DFT results

crystal & symmetry & system & theory & remark & result \\
\hline
TaMoB & Cmcm & (001) surface, 7.9 Å film & r²SCAN & - & calculated band-gap energy 0.00 eV \\
Pt9ZnIn2 & P4/mmm & neutral Pt-on-In antisite, 24-atom cell & r2SCAN+SOC & - & electronic density of states near the Fermi level (within about 0.4 eV) 0.812 states/eV per atom \\
AlCoNb & I4mm & point defect Hf$_{Nb}$, 1 out of 9 & PET-OMat-S (machine-learned potential) & - & energy of substitution -0.16 eV \\
Ag$_3$Cu$_4$ & I4/mmm & - & HSE06 & - & calculated band-gap energy 0.00 eV \\
Cl$_3$LiMn & R$\bar{3}$ & - & DD-RSH-CAM & - & net magnetization 1.00 Bohr magnetons per atom \\
Fe$_3$MnNi & I4mm & (110) surface plane, 5.9 Å thick film & r²SCAN & - & electronic density of states near the Fermi level (within about 0.2 eV) 0.741 states/eV per atom; electron spin polarization in an energy window around E$_F$ -60.38 %; highest spin moment of any atom 3.888 Bohr magnetons \\
Bi$_2$PtSe & R$\bar{3}$m & (11$\bar{2}$0) surface plane, 4.0 Å thick film & TM & doubtful: it includes the strain energy of another functional's geometry & E$_{surf}$ 0.47 J m-2 \\
Cu$_2$GeMn & Cmcm & - & SevenNet-0 (machine-learned potential) & - & G$_{Hill}$ 20.48 GPa; E$_{VRH}$ 57.68 GPa; Γ-point frequency of the computational cell's topmost phonon branch 223.3 cm⁻¹; mixing enthalpy with respect to P63/mmc Mn$_3$Ge and P63/mmc Cu$_3$Ge 41.23 meV/atom; isotropic Poisson ratio (VRH) 0.408; longitudinal wave speed c$_L$ in a polycrystal 4.008 km/s \\
AgCo$_2$Ru & P3m1 & - & SevenNet-0 (machine-learned potential) & - & compression modulus 215 GPa \\
ordered CoIn$_{0.2}$Al$_{0.8}$ & P4/mmm & (110) surface plane, 8.0 Å thick film & LDA & doubtful: it includes the strain energy of another functional's geometry & E$_{surf}$ 2.33 J m-2 \\
AsS$_5$Zr$_4$ & C2/m & - & r²SCAN & - & average distance from S to its 3 nearest neighbors 2.587 Å \\
N$_3$TaW$_2$ & P3m1 & - & r²SCAN & - & electronic density of states near the Fermi level (within about 0.4 eV) 0.593 states/eV per atom \\
Au$_7$Ge$_2$In & I4/mmm & - & r²SCAN & - & compression modulus 110 GPa \\
NaLa2FeO6 & R-3 & Mn substituting for Fe, 1 in 4 & DD-RSH-CAM & doubtful & calculated largest E$_g$ near the Fermi energy 1.802 eV \\
CaBiO2Cl & P21/m & (010) surface, 10.2 Å film & SCAN+rVV10 & - & VBM depth below vacuum 5.71 eV \\
ordered ZnS$_{0.125}$Se$_{0.875}$ & P1 & point defect Fe$_{Zn}$ (site 3 of 6), 1 out of 24 & AK13 & - & cell spin magnetic moment 4.003 Bohr magnetons; highest spin moment of any atom 3.490 Bohr magnetons \\
C$_3$GeTi$_4$ MAX phase & - & point defect In$_{Ge}$, dopant: In, 25% & GGA-PBEsol & - & electronic density of states near the Fermi level (within about 0.4 eV) 0.280 states/eV per atom \\
Cu2HgGeSe2Te2 & C2 & Tl substituting for Hg, 1 in 4 & HSE06 & - & electronic density of states near the Fermi level (within about 0.4 eV) 0.069 states/eV per atom \\
AsCuFSr & P4/nmm & (100) surface plane, 10.2 Å thick film & MS1 & doubtful: it includes the strain energy of another functional's geometry & E$_{surf}$ 0.64 J m-2 \\
B$_2$Co$_9$Si$_4$ & I$\bar{4}$2m & neutral point defect V$_{Co}$ (12-fold site), 30-atom supercell, referenced to the pure elements & PET-OMat-S (machine-learned potential) & - & formation energy 1.36 eV \\
InLaOSe$_2$ & Aem2 & neutral point defect V$_{Se}$ (next to 1 In), 30-atom host supercell & DD-r2SCANH & - & calculated largest E$_g$ near the Fermi energy 1.915 eV; calculated HOMO-LUMO gap 1.915 eV \\
Hf$_5$Sn$_3$ & P6$_3$/mcm & point defect Nb$_{Hf}$ (8-fold site), 1 out of 20 & r²SCAN & - & energy of substitution 0.09 eV \\
B$_3$TaV & Cmcm & neutral point defect Va$_{V}$, 50-atom supercell, referenced to the pure elements & PET-MAD-S 1.6 (machine-learned potential) & - & formation energy 4.06 eV \\
Mg$_2$N$_3$P & Cmc2$_1$ & point defect Sb$_{Mg}$, dopant: Sb, 12.5% & GGA-PBEsol & - & cell spin magnetic moment 1 Bohr magnetons; highest spin moment of any atom 0.174 Bohr magnetons \\
K2NaCuF6 & Fm-3m & - & vdW-DF2 & not the ground state & compression modulus 48 GPa \\
Ge9Si7 & P3m1 & In substituting for Ge (site 6 of 9), 1 in 27 & HSE06 & - & calculated largest E$_g$ near the Fermi energy 0.350 eV; calculated HOMO-LUMO gap 0.000 eV \\
Hf$_2$Pt$_3$ & I4/mmm & (001) surface plane, 21.8 Å thick film & r2SCAN+D3(BJ) & - & work function 5.15 eV \\
Fe$_3$Ta$_2$Ti & P4/mmm & point defect Mn$_{Fe}$ (14-fold site), 1 out of 12 & MACE-MPA-0 (machine-learned potential) & - & energy of substitution -0.25 eV \\
Al$_2$Hf$_2$Pt & P4/mbm & point defect Ga$_{Al}$, 1 out of 16 & HSE06 & - & electronic density of states near the Fermi level (within about 0.4 eV) 0.254 states/eV per atom \\
ordered PbS$_{0.75}$Se$_{0.25}$ & Pmmn & (100) surface plane, 6.3 Å thick film & GGA-PBEsol & - & E$_{surf}$ 0.63 J m-2 \\
CoPd$_3$ & P6$_3$/mmc & - & GGA-PBEsol & - & V/N 13.7 Å^3/atom \\
AuIn$_2$Ni & - & (11$\bar{2}$0) surface slab, ~8 Å thick, outermost In replaced by Ag & GGA-PBEsol & - & average nearest-neighbor distance 2.572 Å; thickness between the outermost atoms 6.337 Å; shortest interatomic distance between a substituted site and the remainder of the film 2.595 Å \\